First-principles data

LDA predicts that monoclinic ordered Mg0.125Hg0.375Zn0.5S [Pm, No. 6] has a harmonic average of the effective mass of holes over crystal directions of 0.278 mₑ.

PET-OMat-S (machine-learned potential) gives monoclinic ordered Mg0.5Zn0.5O [Cm, No. 8] (+2% uniaxial strain along [100], other dimensions held) a ΔE vs. the undeformed cell of 2.684 meV per atom and a uniaxial stress (tension positive) of 3.477 GPa.